Formula & System & Method & Remark & σ$_{surf}$ along the 5.06 Å cell vector (tension-positive convention) [N/m] & τ$_{⊥}$ (surface stress normal to the 5.06 Å cell edge, tension positive) [N/m] & abs. shear surface stress (along the 5.06 Å cell axis) [N/m] \\
\hline
a free-standing (010) film of 3 cation layers cut from polar orthorhombic (Pca21) Hf0.5Zr0.5O2 & polar axis c, Hf and Zr in alternate planes, bare & r²SCAN+rVV10 & not checked against measurements; it may have no barrier to the lower form; only metastable & 0.13 & 2.15 & 3.67 \\